Simulation summary

LaFe2Si [R-3m] / HISS (remark: doubtful) / bulk modulus B0: 76 GPa
Zn4InGaO7 [P63/mmc], +2% uniaxial strain along [1-100] / r2SCAN / ⟨ε⊥⟩: -0.693 %
potassium silver fluoride KAgF₂ [P6₃/mmc, #194] / vdW-DF-cx / atomic volume: 17 A^3/atom
AgBiSTe [R3m, #160] / HSE06 / ρ: 7.687 g cm⁻³ / average nearest-neighbor distance: 2.880 Å / lattice constant a: 4.207 Å / cell parameter along the c axis: 20.14 Å / avg. NN distance at the Ag site (6 neighbors): 2.933 Å
Mg-Sc-Hf compound MgSc₂Hf [P4/mmm, #123] / r2SCAN / electronic DOS in a window of about ±0.2 eV centered on the Fermi energy: 0.878 states/eV per atom / average band velocity magnitude at EF: 2.520 10⁵ m/s / polarization-averaged intraband plasma energy: 2.986 eV / basal-plane Drude plasma energy ħω_p: 3.472 eV / ωp ∥ c: 1.625 eV / product of resistivity and electron mean free path, averaged over directions: 17.89 10⁻¹⁶ Ω m²
Sb₂Te₅ [C2/m, #12] / rVV10 / isotropic shear modulus μ (Hill approximation): 8.00 GPa / isotropic Young's modulus in the Voigt–Reuss–Hill (VRH) scheme: 20.63 GPa / VRH Poisson's ratio: 0.290
Al5P4As [Imm2] / vdW-DF3-opt2 / harmonic average of the effective mass of holes over crystal directions: 0.442 mₑ
TaMo₃Se₇Te [P3m1, #156] / r²SCAN+D3(BJ) / calculated energy gap: 0.0 eV